Calculated properties

[rev-vdW-DF2 with spin-orbit coupling] ZrS2 monolayer on a polar CuGaP2Se6 monolayer, √3×√3-on-1×1 stacking rotated by 30°, strain put on the polar layer, its polarization switched from pointing away from ZrS2 to pointing toward it (remark: not checked against measurements): change in the valence band discontinuity ΔEv (ZrS2 minus polar layer) = -0.235 eV, CBO change (ZrS2 minus polar layer) = -0.290 eV, change in the average electrostatic potential at the ZrS2 atoms relative to that at the polar-layer atoms = 0.250 V